Simulation summary

With ωB97M-V//ωB97X-D3(BJ), we obtain for the gas-phase dissociation Nb(NtBu)(OH)3⁻ → Nb(NtBu)(OH)2⁻ + OH (remark: not checked against measurements) a dissociation energy at 0 K of 4.27 eV.
Calculations on the etch step *ReCl4 + *Cl → ReCl5(g) (the Re is an adatom, and takes Cl from the terrace) on Re(0001) with a terrace Cl coverage of 5.7 nm⁻² (cell area 1.05 nm²) with RPBE//r2SCAN+rVV10 (remark: not checked against measurements; the open-shell product is less sure) yield a ΔE_rxn (to separated products) of 1.60 eV.
Calculations on gaseous TeO2(OH)2⁻ (doublet, anion of: dihydroxodioxotellurium) with ωB97X-D3(BJ) yield a Hirshfeld charge on Te of 0.58 e, a Hirshfeld atomic charge of each terminal O bound to the Te centre of -0.52 e, a minimum Hirshfeld fragment charge q(OH) of one hydroxo ligand of -0.30 e, a most positive Hirshfeld partial charge on a single hydroxide ligand of -0.24 e, a Hirshfeld Nα − Nβ for the Te atom of 0.29 and a lowest Hirshfeld spin population among terminal O ligands on the Te center of 0.17.
Calculations on F_{C} in 4H-silicon carbide (4H polytype, charge +2, spin 1/2, on the quasi-cubic site of C, about Cs symmetry, nucleus: Si with 4 C at 1.88 to 1.92 Å, 2.9 Å from the atom with the most spin, mean of 2 alike) with r2SCAN on HSE06 geometries (remark: this charge is never the stable one) yield a Voronoi atomic spin population ρ of 0.009 electrons.
Calculations on the gas-phase reaction GeH3Me → GeH2 + CH4 with ωB97M(2)//PBE0-D3(BJ) (remark: not checked against measurements) yield a ΔrH(298 K) of 135.2 kJ mol⁻¹.
Calculations on the reaction RuO4 → RuO3* + O* at a full inhibitor layer of hexafluoroacetylacetone (enol) (bound by Hhfac → C5HO2F6* + ½ H2; 2.7 per nm²) on bare Cu(111) (1.48 nm² cell) with optB88-vdW//r2SCAN+rVV10 (remark: not checked against measurements; an unconfirmed saddle; the inhibitors move aside, over an unknown barrier) yield an ETS − E(separated reactants) of -1.61 eV, an energy barrier with respect to the adsorbed state of 1.06 eV and a change in transition-state energy due to the inhibitor (inhibited − uninhibited, most favorable site on each) of 0.29 eV.
With detailed balance with unit sticking on optB88-vdW//rev-vdW-DF2, we obtain for CF2O adsorbed on W(110) (remark: the same calculation in rev-vdW-DF2 missed its lab check on binding energies; some starts fell apart, so it may be short-lived) a desorption rate constant at 200 °C, log10(k/s⁻¹) of 2.5, a desorption rate constant at 300 °C, log10(k/s⁻¹) of 5.0 and a desorption rate constant at 400 °C, log10(k/s⁻¹) of 6.7.
With r2SCAN ΔSCF on r2SCAN+rVV10 geometries, we obtain for an O atom (in C3H5O2; bonded to C; accepting an H bond from O) of reacted EtCOOH (split into C3H5O2 (on Al) and H (on O)) on bare alpha-Al₂O₃ (0001) (surface coverage 0.73 nm⁻²) (remark: other products may be lower) an EB(O 1s) (adsorbate-free surface E_vac = 0, calibrated to one experimental line) of 537.03 eV, an O 1s core-level shift with respect to the substrate line of 1.69 eV, an initial-state contribution to the substrate-referenced oxygen 1s binding-energy shift of 1.12 eV and a final-state relaxation term in BE(O 1s) − BE(substrate O 1s) of 0.57 eV.